DFT results

## ruthenium metal (No. 194), under [2$\bar{1}$$\bar{1}$3] uniaxial tensile stress
RPBE results
σ$_{true}$ (tension, ε = 1%): 4.58 GPa
σ$_{true}$ (tension, ε = 2.5%): 10.8 GPa
σ$_{true}$ (tension, ε = 5%): 19.4 GPa

## complex formation equilibrium [Mn(H$_2$O)$_6$]³⁺ + C$_2$O$_4$²⁻ ⇄ [Mn(C$_2$O$_4$)(H$_2$O)$_4$]⁺ + 2 H$_2$O in aqueous medium, ligand, in any protonation state: oxalate
r2SCAN-D4/SMD//B3LYP-D4 with 12 explicit outer waters results
remark: the same calculation in ωB97M-V/SMD missed its lab check; the method's mean absolute error on like measurements is 2.9 log units
base-10 logarithm of the binding constant K at 25 °C: 14.8

## diffusion of the interstitial H along the coincidence interface of tetragonal MoSi2(110) with Ti-terminated TiN(111), 4:9 heterointerface supercell, azimuthal angle 0.1°, misfit strain of 0.9% and 0.6% accommodated in TiN
r²SCAN results
remark: this method missed its lab check; an idealized interface
E$_m$ along [$\bar{1}$11]: 1.06 eV
activation energy for in-plane migration normal to [$\bar{1}$11]: 1.06 eV
lowest-direction migration energy relative to bulk: 0.70 eV
migration barrier in the easiest direction minus the bulk's, plus the segregation energy: -0.65 eV

## initially clean rutile GeO$_2$(110) with 1.9 adsorbed HCl molecules per nm², surface area of 1.07 nm² per cell
r2SCAN+rVV10 results
remark: sensitive to the slab's thickness
Bader charge state (average net charge) of newly added Cl attached to 1 Ge: -0.58 e
average Cl-Ge distance for added Cl with 1 bonded Ge neighbors: 2.238 Å